Crystal; Space group; Case; Theory; Site-averaged ³¹P magnetic shielding σ_iso [ppm]; Site-to-site variation in ³¹P NMR shielding [ppm]
Be2PH; Pm; -; r²SCAN-L; 768; 38
Be2MgP2; P-3m1; element: P; r²SCAN-L; 727; 0